Simulation summary

Within r2SCAN+rVV10, LiIrTe2 (P-3m1) is found to have a net magnetic moment of 0.0 μB/atom.
Li2MgZn2 (P41212) was studied in r2SCAN, where its volume equals 16 Å³/atom.
Within r2SCAN, Cs4KLiGa2F12 (R-3m) is found to have a density of 4.47 g/cm³, an energy above competing phases of -6 meV/atom and a cohesive energy of 4.16 eV/atom.
Within r2SCAN+rVV10, K2P3 (Fddd) is found to have a density of 2.03 g/cm³, an energy above competing phases of -33 meV/atom and a cohesive energy of 3.06 eV/atom.
Within AFQMC on cohesion (with the RPA's size correction), KCdAs (P4/nmm) is found to have a cohesive energy by AFQMC of 2.11 eV per atom and a share of the cohesive energy that comes from correlation of 57 %.
Within r2SCAN+U+rVV10, FeMoI4Cl (C2/m) is found to have a formation energy of -0.6 eV/atom.
Within HSE06, LiGaSi (F-43m) is found to have a computed least direct gap of 1.81 eV.
RbGaSiO4 (P63) was studied in PBE, where its volume equals 16 Å³/atom.
Ce2Mg15Ni2 (Cmmm) was studied in r2SCAN, where its largest atomic moment equals 0.87 μB, its magnetisation equals 0.06 T, its size of the spin polarisation at Fermi level equals 25 % and its lead of parallel spins over the best other order equals -1 meV per magnetic atom.
Within r2SCAN, LaFeAs2 (P4/nmm) is found to have a density of 6.81 g/cm³, an energy above competing phases of 42 meV/atom, a cohesive energy of 4.51 eV/atom and a states at Fermi level of 0.28 per eV per atom.
CuNiO2 (I41/amd) was studied in r2SCAN, where its computed least direct gap equals 1.25 eV.
Within r2SCAN, NaPF6 (P312) is found to have a computed band gap of 8.6 eV.
Within r2SCAN, Ti2VSi6 (Fddd) is found to have a net magnetic moment of 0.0 μB/atom.
CsReF6 (P-1) was studied in HSE06, where its computed band gap equals 1.9 eV.
Rb2AuInI6 (P1) was studied in HSE06, where its computed least direct gap equals 2.83 eV.
Within r2SCAN+rVV10, KMnSb (P4/nmm) is found to have a net magnetic moment of 0.0 μB/atom.
Within r2SCAN+U, MnZrCl6 (R-3) is found to have a density of 3.00 g/cm³ and an energy above competing phases of 35 meV/atom.
Within PBE, Cr2NiPt (I4/mmm) is found to have a density of 11.51 g/cm³, an energy above competing phases of 5 meV/atom, a cohesive energy of 4.81 eV/atom and a states at Fermi level of 0.84 per eV per atom.
Mg3B4O9 (C2/c) (compare: mixture) was studied in RPBE against the same mixture, where its energy in RPBE above the mixture of its competing phases equals 45 meV per atom.
Within DD-r2SCANH, LiPO3 (I-42d) is found to have a computed band gap of 10.6 eV.
Within r2SCAN, HfTeSe (P3m1) is found to have a volume of 29 Å³/atom.
Within r2SCAN+U, LiVO(PO4) (P1) is found to have a volume of 11 Å³/atom.
Nb6IrSi (C2) was studied in r2SCAN, where its density equals 9.27 g/cm³, its energy above competing phases equals 161 meV/atom, its cohesive energy equals 6.63 eV/atom and its states at Fermi level equals 0.72 per eV per atom.
Within r2SCAN+U+rVV10, rock-salt RbF (Fm-3m) is found to have a formation energy of -2.9 eV/atom. Experimentally, RbF (Fm-3m) has a formation enthalpy of -549.3 kJ/mol (298 K).
Within r2SCAN, BaFe4O7 (P312) is found to have a density of 4.98 g/cm³ and a cohesive energy of 5.35 eV/atom.
Within r2SCAN, Cu3Re4O12 (Im-3) is found to have a formation energy of -1.3 eV/atom.
HfAu2 (I4/mmm) was studied in r2SCAN, where its density equals 17.27 g/cm³, its cohesive energy equals 5.00 eV/atom and its states at Fermi level equals 0.37 per eV per atom.
Within r2SCAN, Na2(NO2)(NO3) (P1) is found to have a density of 2.14 g/cm³ and a cohesive energy of 3.82 eV/atom.
Within PBEsol, harmonic, Cs2KSb (F-43m) (element: K) is found to have a lowest optical phonon at Γ (negative if imaginary) by PBEsol of 46 cm⁻¹, a highest phonon at Γ without the LO shift by PBEsol of 94 cm⁻¹, a lowest phonon among the waves that double the cell (negative if imaginary) by PBEsol of -2 cm⁻¹ and a top of the phonon spectrum by PBEsol of 106 cm⁻¹.
Within PBE, DyRuB4 (Cmmm) is found to have a formation energy of -0.6 eV/atom.
KIn3S4 (I422) was studied in r2SCAN with spin-orbit coupling, where its spin splitting at the valence edge in r2SCAN equals 3 meV, its Rashba coefficient of the valence edge in r2SCAN equals 0.04 eV Å, its spin splitting at the conduction edge in r2SCAN equals 45 meV and its valley splitting of the valence edge in r2SCAN equals 0.000 meV.
K5Na3S4 (P-42m) was studied in HSEsol, where its formation energy equals -1.1 eV/atom.